{"compound": "clean Mo(110)", "system": "reaction CoCp2 → C10H9Co* + H* (by C-H scission; CoCp2 = bis(cyclopentadienyl)cobalt), in-plane cell area 1.12 nm², pressure of the gas 10 Pa", "method": "transition-state theory on rev-vdW-DF2//r2SCAN+rVV10", "remark": "this method missed its lab check on sticking probabilities; crowded by its periodic images", "log10 kr (reverse reaction, kr in s⁻¹) at 250 °C": 4.2, "log10 of the reactive uptake coefficient at 250 °C": 0.0}